DFT results

compound & symmetry & system & theory & result \\
\hline
tetragonal Tl$_2$MgZnF$_6$ & P4/mmm & - & r2SCAN & net magnetic moment 0.00 μB/atom \\
orthorhombic CuGeO$_3$ (copper germanate) & Pnma & bands: r2scan & r2SCAN & width W of the frontier d bands 1.70 eV; strongest hopping in the frontier d bands 0.185 eV; dimensions in which the strong hoppings join the ions 2; spread of the frontier d orbitals' levels 0.00 eV \\
orthorhombic YbBr$_2$ (ytterbium(II) bromide) & Pnma & - & r2SCAN & electronic permittivity by r2SCAN 4.47 \\
cubic Li$_2$MgSn & Fm-3m & - & PBE & calculated band gap 0.00 eV \\
monoclinic Tb$_2$Os$_2$CuSi & C2/m & - & the learned potential PET-OMat, at its own relaxed structure and not DFT's & volume in a learned potential, at its own relaxed structure 17.41 Å³ per atom; formation energy in a learned potential, at its own relaxed structures -0.419 eV per atom; energy above rivals in a learned potential, at its own relaxed structures 79 meV per atom \\
La2EuO3I3 & Pmmn & U: 5, valence: 3 & r2SCAN+U, with Eu³⁺ and U = 5 eV & band gap with the 4f electrons by r2SCAN+U 0.59 eV \\
tetragonal silver gallium sulfide & - & - & HSEsol & net magnetic moment 0.00 μB/atom \\
tetragonal RbLaTe$_4$ & P4/nbm & - & r2SCAN & density 5.31 g/cm³; energy above competing phases -10 meV/atom; cohesive energy 3.49 eV/atom \\